First-principles data

Q: What does HSE06 on r2SCAN geometries give for an O atom (bonded to 1 In, 1 Ga and 1 Zn; 3.03 Å from the defect) at an O vacancy (charge 0; the missing O was bonded to 1 Ga and 2 Zn; nearest metals Zn at 1.4 Å, Zn at 1.6 Å, Ga at 1.6 Å, Zn at 3.5 Å and Ga at 3.6 Å) in InGaZnO4 in a low-density amorphous state at 5.24 g/cm³ (remark: such values missed their lab check; a learned potential made the glass)?
A: The ¹⁷O quadrupolar coupling constant C_Q is 5.33 MHz.

Task: estimate the r2SCAN result for an O atom (bonded to 2 In, 1 Ga and 1 Zn at 1.90 to 2.37 Å) in amorphous 2:1:2 indium-gallium-zinc oxide (defect-free, quenched sample 4) (remark: such values missed their lab check; a learned potential made the glass).
Answer: ¹⁷O quadrupolar coupling constant C_Q -2.76 MHz and ηQ 0.34

Task: estimate the r2SCAN result for an O atom (bonded to 1 In, 1 Ga and 2 Zn; 3.58 Å from the defect) at interstitial H (charge +1; as a hydroxyl; nearest metals Zn at 2.3 Å, Zn at 2.5 Å, Zn at 2.5 Å, In at 2.6 Å and In at 2.7 Å) in amorphous 3:1:2 indium-gallium-zinc oxide (remark: such values missed their lab check; a learned potential made the glass).
Answer: ¹⁷O quadrupolar coupling constant C_Q -3.14 MHz and ηQ 0.20

Task: estimate the r2SCAN result for an O atom (bonded to 2 Ga and 1 Zn; 3.62 Å from the defect) at an O vacancy holding two H (charge +2; as one H on metal and a hydroxyl; the missing O was bonded to 2 In and 1 Ga; nearest metals Ga at 1.9 Å, In at 2.1 Å, In at 2.2 Å, Ga at 3.2 Å and Ga at 3.2 Å) in amorphous 1:3:2 indium-gallium-zinc oxide (remark: such values missed their lab check; a learned potential made the glass).
Answer: ¹⁷O quadrupolar coupling constant C_Q 5.36 MHz and ηQ 0.18

Q: What does HSE06 on r2SCAN geometries give for an O atom (bonded to 2 In and 1 Zn; to 2 In and 2 Zn without the defect; 2.40 Å from the defect) at an O vacancy (charge +2; the missing O was bonded to 3 In and 1 Zn; nearest metals In at 2.3 Å, In at 2.3 Å, Zn at 2.6 Å, In at 2.6 Å and In at 3.7 Å) in amorphous In-Ga-Zn oxide (In:Ga:Zn = 5:1:3) (remark: such values missed their lab check; a learned potential made the glass)?
A: The ¹⁷O quadrupolar coupling constant C_Q is 4.29 MHz.

Q: What does HSE06 on r2SCAN geometries give for an O atom (bonded to 3 In and 1 Ga; to 2 In and 1 Ga without the defect; 2.74 Å from the defect) at an O vacancy (charge +2; the missing O was bonded to 4 In; nearest metals In at 2.0 Å, In at 2.2 Å, In at 2.5 Å, Ga at 3.2 Å and In at 3.5 Å) in a-InGaO (In:Ga = 1:2) (remark: such values missed their lab check; a learned potential made the glass; includes a lasting rearrangement of the glass)?
A: The ¹⁷O quadrupolar coupling constant C_Q is 6.48 MHz.

Task: estimate the LAK on r2SCAN geometries result for an O atom (bonded to 2 In, 1 Ga and 2 Zn; to 2 In, 1 Ga and 1 Zn without the defect; 1.79 Å from the defect) at an O vacancy (charge +2; the missing O was bonded to 1 In, 1 Ga and 2 Zn; nearest metals Zn at 1.9 Å, Ga at 2.0 Å, In at 2.0 Å, Zn at 2.7 Å and Zn at 3.7 Å) in amorphous In-Ga-Zn oxide (In:Ga:Zn = 2:1:1) (remark: such values missed their lab check; a learned potential made the glass; includes a lasting rearrangement of the glass).
Answer: ¹⁷O quadrupolar coupling constant C_Q -3.53 MHz

Q: What does LAK on r2SCAN geometries give for an O atom (bonded to 3 In and 1 Ga at 1.98 to 2.45 Å) in amorphous In-Ga-Zn oxide (In:Ga:Zn = 3:1:1) (defect-free, quenched sample 2) (remark: such values missed their lab check; a learned potential made the glass)?
A: The ¹⁷O quadrupolar coupling constant C_Q is -1.31 MHz.

Q: What does LAK on r2SCAN geometries give for an O atom (bonded to 1 Ga and 3 Zn; 3.23 Å from the defect) at an O vacancy (charge +2; the missing O was bonded to 1 Ga and 3 Zn; nearest metals Zn at 2.2 Å, Ga at 2.5 Å, Zn at 2.6 Å, Zn at 2.7 Å and Zn at 3.4 Å) in amorphous 1:3:6 indium-gallium-zinc oxide (remark: such values missed their lab check; a learned potential made the glass)?
A: The ¹⁷O quadrupolar coupling constant C_Q is -3.12 MHz.

Q: What does HSE06 on r2SCAN geometries give for an O atom (neighbours Ga at 1.87 Å (which has 4 O), In at 2.05 Å (4 O), In at 2.22 Å (6 O); 2.31 Å from the defect) at an O vacancy holding one H (charge +1; as H on metal; the missing O was bonded to 3 In and 1 Ga; nearest metals In at 1.9 Å, In at 2.5 Å, In at 2.6 Å, Ga at 2.7 Å and Zn at 3.0 Å) in amorphous 1:2:1 indium-gallium-zinc oxide (remark: such values missed their lab check; a learned potential made the glass; includes a lasting rearrangement of the glass)?
A: The ¹⁷O quadrupolar coupling constant C_Q is 6.80 MHz and the ηQ is 0.29.

Task: estimate the HSE06 on r2SCAN geometries result for an O atom (bonded to 1 Ga and 2 Zn; 3.62 Å from the defect) at interstitial H (charge -1; as H on metal; nearest metals Ga at 1.7 Å, Ga at 1.8 Å, Ga at 3.2 Å, Ga at 3.3 Å and Ga at 3.6 Å) in a-GaZnO (Ga:Zn = 2:1) (remark: such values missed their lab check; a learned potential made the glass; usually not the lowest form at this charge; includes a lasting rearrangement of the glass).
Answer: ¹⁷O quadrupolar coupling constant C_Q 5.07 MHz

Task: estimate the LAK on r2SCAN geometries result for an O atom (bonded to 1 In, 1 Ga and 1 Zn; 3.78 Å from the defect) at interstitial H (charge -1; as a hydroxyl; nearest metals Zn at 2.4 Å, Zn at 2.4 Å, Ga at 3.1 Å, In at 3.4 Å and Ga at 3.4 Å) in amorphous 1:1:4 indium-gallium-zinc oxide (remark: such values missed their lab check; a learned potential made the glass; metals trap two of the electrons, and in HSE06 such forms are almost never as stable as charge +1).
Answer: ¹⁷O quadrupolar coupling constant C_Q 4.74 MHz